First-principles data

[r2SCAN+rVV10] a single Ru adatom on Cu(100) with Zr in a quarter of its top layer (remark: this method missed its lab check on metal adatoms; a lower site may have been missed; the added element's arrangement is assumed; one such structure, met by chance): adsorption energy from the free atom, once it has entered or rearranged the surface = -6.290 eV
[r2SCAN+rVV10] single Mo adatom at a close-packed Mo(110) step with Mg occupying half of the edge sites in alternation (remark: this method missed its lab check on metal adatoms; the slab's magnetism may be an artefact; the added element's arrangement is assumed; one such structure, met by chance): adsorption energy from the free atom, once it has entered or rearranged the surface = -6.395 eV
[DFT (PBEsol)] single Rh adatom at an Mg-substituted A-type step of Rh(111), with every second edge atom replaced by Mg (remark: the same calculation in r2SCAN+rVV10 missed its lab check on metal adatoms; the added element's arrangement is assumed; one such structure, met by chance): adsorption energy from the free atom, once it has entered or rearranged the surface = -6.927 eV